Calculated properties

* Hf2N2Se (P-3m1): HSE06 hybrid DFT calculated minimum vertical band gap 2.821 eV
* PbHfS3 (Pnma), -1.5% uniaxial strain along [010], other dimensions held: DFT (PBE) average nearest-neighbour interatomic distance 2.579 Å, minimum first-shell distance around S 2.515 Å, first-shell S bond distance (max.) 2.726 Å